DFT results

When CuSeO₄·5H₂O (space group P1̄) is calculated with r²SCAN+rVV10, the C24 is 1.5 GPa, the C25 is -5.5 GPa, the C26 is 2.4 GPa, the C34 is -2.7 GPa, the C35 is -0.8 GPa and the C36 is -1.0 GPa. We ran r2SCAN on Ga2 Mg1 S4 (space group I4̄2m) and found that its C11 is 72.9 GPa, its C12 is 55.2 GPa, its C13 is 29.2 GPa, its C33 is 63.0 GPa, its C44 is 26.0 GPa and its C66 is 54.4 GPa. We ran r²SCAN+U on Li2 Ni1 O3 (space group C2/m) and found that its C44 is 64.1 GPa, its C55 is 70.8 GPa, its C66 is 115 GPa, its C15 is 3.4 GPa, its C25 is -0.7 GPa and its C35 is 1.2 GPa. We ran r²SCAN+rVV10 on β-K₂Hg₃Ge₂S₈ and found that its C11 is 43.6 GPa, its C12 is 20.0 GPa, its C13 is 18.0 GPa, its C22 is 30.4 GPa, its C23 is 16.0 GPa and its C33 is 53.5 GPa. We ran r²SCAN+rVV10 on NaGdCl4 (space group P-1) and found that its C24 is 0.1 GPa, its C25 is -0.5 GPa, its C26 is -3.7 GPa, its C34 is -1.5 GPa, its C35 is -2.1 GPa and its C36 is -0.1 GPa. We ran r2SCAN on Be2 O10 P3 Rb1 (space group C2/c) and found that its C44 is 30.5 GPa, its C55 is 20.1 GPa, its C66 is 33.2 GPa, its C15 is 6.0 GPa, its C25 is -7.6 GPa and its C35 is -0.6 GPa. We ran r²SCAN+rVV10 on Ge2 Se6 Sn1 (space group C2/c) and found that its C44 is 16.1 GPa, its C55 is 16.5 GPa, its C66 is 27.1 GPa, its C15 is 9.6 GPa, its C25 is 3.2 GPa and its C35 is -3.3 GPa. When BaCdAs2O7 (space group P-1) is calculated with r2SCAN, the C45 is 1.2 GPa, the C46 is 1.4 GPa and the C56 is -4.7 GPa. When Au3 Co4 O12 Y1 (space group Im3̄) is calculated with r²SCAN+U, the C11 is 432 GPa, the C12 is 141 GPa and the C44 is 132 GPa. We ran r²SCAN+rVV10 on Ca2BiAs (space group P4/mmm) (remark: elastically unstable) and found that its C11 is 42.1 GPa, its C12 is 83.6 GPa, its C13 is 17.1 GPa, its C33 is 109 GPa, its C44 is 10.9 GPa and its C66 is 3.9 GPa. We ran r2SCAN on RhIr2InB (space group P4/mmm) and found that its C11 is 472 GPa, its C12 is 143 GPa, its C13 is 134 GPa, its C33 is 416 GPa, its C44 is 71.9 GPa and its C66 is 94.1 GPa. When ScPd6Ga (space group Cmmm) is calculated with r2SCAN, the C44 is 71.9 GPa, the C55 is 95.2 GPa and the C66 is 77.9 GPa. When Se2 Zr1 (space group I4/m) is calculated with r²SCAN+rVV10 (remark: elastically unstable), the C11 is 37.5 GPa, the C12 is 44.3 GPa, the C13 is 22.7 GPa, the C33 is 99.1 GPa, the C44 is 24.6 GPa and the C66 is 5.7 GPa. We ran r2SCAN on C1 Re2 Si2 Th2 (space group C2/m) and found that its C11 is 201 GPa, its C12 is 119 GPa, its C13 is 82.6 GPa, its C22 is 285 GPa, its C23 is 81.3 GPa and its C33 is 263 GPa. When Ga1 Mn1 Rh1 Ti1 (space group I4̄m2) is calculated with r2SCAN, the C11 is 277 GPa, the C12 is 49.2 GPa, the C13 is 131 GPa, the C33 is 214 GPa, the C44 is 99.0 GPa and the C66 is 6.2 GPa. When C₁₃H₁₆Ru (space group P1̄) is calculated with r²SCAN+rVV10, the C11 is 28.2 GPa, the C12 is 8.8 GPa, the C13 is 5.4 GPa, the C22 is 22.5 GPa, the C23 is 7.6 GPa and the C33 is 25.7 GPa.